Calculated properties

indium aluminum phosphide (In2Al3P5) (Cm), point defect In_P^{0} (site 5 of 5), 30-atom host supercell
functional: RS-DDH
M_tot per cell: 2 μ_B
maximum atom-resolved spin moment: 0.333 μ_B

ZrMo2O8 (P-3m1), As substituting for Mo, 25% As
functional: DFT (LDA)
M_tot per cell: 1 μ_B
maximum atom-resolved spin moment: 0.564 μ_B

Hg2Cd2SeTe3 (Pm), point defect Mn_Cd (next to 1 Se and 3 Te), 1-in-8 replacement
functional: WC
remark: doubtful: the moment doesn't fit the electron count, so bands are partly filled on this k-mesh
M_tot per cell: 4.889 μ_B
maximum atom-resolved spin moment: 4.568 μ_B

magnesium carbodiimide (R-3m), point defect Sb_C, 1-in-8 replacement
functional: DFT (LDA)
M_tot per cell: 1 μ_B
maximum atom-resolved spin moment: 0.346 μ_B

potassium sodium ruthenium oxide (KNaRu2O6) (C2/c), point defect Li_Na, 25% Li doping
functional: SOGGA
remark: not the ground state; doubtful: the moment doesn't fit the electron count, so bands are partly filled on this k-mesh
M_tot per cell: 5.841 μ_B
maximum atom-resolved spin moment: 0.589 μ_B

Co2In3 intermetallic (P-3m1), point defect Zn_Co, 1-in-12 replacement
functional: DFT-PBEsol
remark: doubtful
M_tot per cell: 2.191 μ_B

chalcopyrite silver indium disulfide (I-42d), point defect Rh_In, 1-in-8 replacement
functional: DFT-r2SCAN
remark: doubtful: the moment doesn't fit the electron count, so bands are partly filled on this k-mesh
M_tot per cell: 0.815 μ_B
maximum atom-resolved spin moment: 0.454 μ_B

Pt6CuSb (P4/mmm), Co substituting for Pt (next to 4 Cu and 8 Pt), 1 in 24
functional: DFT-PBEsol
remark: doubtful
M_tot per cell: 3.266 μ_B

wolframite-type nickel(II) molybdate, point defect Bi_Ni, 1-in-4 replacement
functional: r²SCAN+rVV10
remark: not the ground state
M_tot per cell: 5 μ_B
maximum atom-resolved spin moment: 1.620 μ_B

cinnabar-type mercury(II) selenide, point defect Re_Hg, 1-in-12 replacement
functional: DFT-HSE06
M_tot per cell: 1 μ_B
maximum atom-resolved spin moment: 0.996 μ_B

SnNb2O6 (C2/c), Zr substituting for Nb, 25% Zr
functional: DFT-PBEsol
remark: doubtful: the moment doesn't fit the electron count, so bands are partly filled on this k-mesh
M_tot per cell: 0.875 μ_B
maximum atom-resolved spin moment: 0.125 μ_B

WMoS2Se2 (Pmn21), Sc substituting for W, 1 in 4
functional: DFT-PBEsol
remark: doubtful
M_tot per cell: 0.003 μ_B
maximum atom-resolved spin moment: 0.001 μ_B